InO in I4/mmm, no. 139 by DFT (r2SCAN) => theoretical smallest direct gap 1.07 eV
KHg2SO3Cl3 in Cmc2_1, no. 36 by r2SCAN+rVV10 => theoretical smallest direct gap 3.29 eV, theoretical E_gap with SO coupling 3.08 eV
α-Bi2O3 in P21/c by DFT (r2SCAN) => theoretical smallest direct gap 2.97 eV, theoretical E_gap with SO coupling 2.48 eV [lab value: band gap 2.9 eV; Bi2O3 (β, tetragonal, P-421c): band gap 2.58 eV]
AsTeBr in P3m1, no. 156 by r2SCAN+rVV10 => theoretical smallest direct gap 1.17 eV, theoretical E_gap with SO coupling 0.92 eV